Simulation summary

LDA run on VAlGe₂ (space group R3m), at 20 GPa finished: cell volume per atom = 13.0 Å3/atom
GGA-PBEsol run on AlYSe₃ (space group P6₃/mmc) finished: cell volume per atom = 25.1 Å3/atom
GGA-PBEsol run on Zr₂SrBaO₆ (space group Amm2), uniaxial [010] strain of +0.75% finished: electron band mass = 0.51 m_e
GGA-PBE run on GaInO₃ II, ε = +3% along [0001], all other strain components zero finished: electron band mass = 0.15 m_e
GGA-PBE run on Al3AsSb2 (space group P3m1), +3% biaxial strain in the (11-20) plane (remark: doubtful: the gap is so narrow that the bands may be crossed or inverted) finished: calculated minimum direct energy gap = 0.040 eV
PET-OMat-S (machine-learned potential) run on Al₃Co₃NbTi (space group P-4m2) finished: bulk modulus B0 = 147 GPa
SevenNet-0 (machine-learned potential) run on Bi₄Mg₄YbEu (space group C2/m) finished: bulk modulus B0 = 30 GPa
GGA-PBEsol run on TlCsGe₂Cl₆ (space group P4/mmm) finished: calculated band gap = 0.51 eV
GW (G₀W₀@PBEsol) run on cubic perovskite caesium lead bromide finished: calculated band gap = 2.76 eV
GGA-PBE run on Sn₂GeSe₃ (space group P-3m1), under biaxial strain of -1.5% in the (0001) plane finished: a = 4.127 Å, lattice constant c = 10.43 Å, D_calc = 5.901 g/cm^3, nearest-neighbor distance averaged over all atoms = 2.928 Å, minimum distance from Ge to its nearest neighbors = 2.857 Å, maximum distance from Ge to its first-shell neighbors = 2.857 Å
GGA-PBEsol run on AlAgPtRu₂ (space group I4mm), uniaxial [110] strain of +4.5% finished: average transverse strain = -1.501 %
GGA-PBEsol run on MoW₃GeSi₇ (space group Pm), under biaxial strain of -1% in the (010) plane finished: cell volume per atom = 13.4 Å3/atom
GGA-PBE run on CuAu-ordered GaAlAs₂ finished: lowest zone-centre optic mode frequency (negative when imaginary) = 86.31 1/cm
PET-MAD-S 1.6 (machine-learned potential) run on InBP₂ (space group P3m1) finished: bulk modulus B0 = 89 GPa
PET-MAD-S 1.6 (machine-learned potential) run on Sn₂CGe (space group P3m1) finished: lowest zone-centre optic mode frequency (negative when imaginary) = 64.53 1/cm
PET-MAD-S 1.6 (machine-learned potential) run on AgRb₅Se₃ (space group P-62m) (remark: without LO-TO splitting) finished: highest Γ-point phonon frequency = 158 1/cm